Simulation summary

We ran r²SCAN+rVV10 on the reaction B-O + NH3 → B-NH2 + H-O of one molecule with one B-O bond in BPSG dielectric containing three boron and two phosphorus atoms per 14 silicon atoms (represented by Si28B6P4O75) (at one 1.38 Å bond picked for a low transition state, with the attacked B bonded to 3 O, and the leaving O to 1 B and 1 P at an angle of 140° to the bond, with the molecule beside it, before it reacts) (remark: the glass is a bond-switching model) and found that its distance of the departing oxygen atom from the attacked boron atom is 1.46 Å, its r(B_attacked–N_molecule) is 1.66 Å, its distance between the attacking molecule's nitrogen and the transferring hydrogen is 1.02 Å and its distance between the leaving-group oxygen and the transferring hydrogen is 3.37 Å.